Within HSE06, Sr2LaH5O [Imm2] is found to have a formation energy per atom of -1.13 eV per atom.
Within r2SCAN, La8Ni26Br3 [P2/m] is found to have a G of 20 GPa and an E-modulus of 54 GPa.
Within r2SCAN, KSrCaNF2(001) surface [P21/m] is found to have a surface energy σ of 0.53 J m-2.
BaLaScRuSiO3 [P4/nmm] was studied in PBEsol, where its average volume per atom equals 16.2 A^3/atom.
CsSc8Ge4N3 [P4/mmm] was studied in r2SCAN, where its formation energy per atom equals -1.12 eV per atom.
CuZn19SnGe19N40 [P1] was studied in r2SCAN, where its formation energy per atom equals -0.29 eV per atom.
LiPb3SiS4Br3 [P63] was studied in a learned potential, on a structure that the potential relaxed and DFT didn't, where its MLIP-relaxed volume (no DFT relaxation) equals 24.68 A^3/atom, its MLIP formation energy (MLIP-relaxed structure, no DFT relaxation) equals -0.925 eV per atom and its machine-learned force field energy above the hull of competing phases (MLFF-optimised geometry, not optimised by DFT) equals -11 meV per atom.
Within r2SCAN with spin-orbit coupling, SrSnTe2 [Pm] (temperature: 300, doping: 20) is found to have an inertial (conductivity) effective mass at room temperature with 10²⁰ electrons/cm³ of 0.29 m_0, a power factor S²σ at optimal electron doping at room temperature for a relaxation time of 10 fs of 2.2 μW/(cm K²), an n-type PF_max (best axis, 300 K, τ = 10 fs) of 3.5 μW/(cm K²), a hole conductivity effective mass m*c (p = 10²⁰ cm⁻³, T = 300 K) of 0.31 m_0, a power factor S²σ at optimal hole doping at room temperature for a relaxation time of 10 fs of 7.3 μW/(cm K²) and a doping-optimized p-type power factor along the most favorable axis at room temperature for a 10 fs scattering time of 12.8 μW/(cm K²).
Within a search for surface states (r2SCAN), MgZnBe2Te4 [Pc] (remark: may differ on a face or cut of like energy) is found to have a computed energy range of the band gap covered by surface states of 0.09 eV, a computed extent of occupied surface states into the band gap of 0.00 eV and a computed extent of unoccupied surface states into the band gap of 0.09 eV.
Cr2Ge3O12 [C2/c] was studied in r2SCAN+rVV10, where its total magnetic moment per atom equals 0.00 μB/atom.
PdRuO4 [P2/m] was studied in r2SCAN, where its bulk modulus B0 equals 222 GPa.
MnPdHg(110) surface [I4mm] was studied in r2SCAN, where its work function equals 4.42 eV.